First-principles data

Task: estimate the GGA-PBEsol result for Pt4AlSi in P4/mmm.
Answer: E$_{f}$ -0.8 eV per atom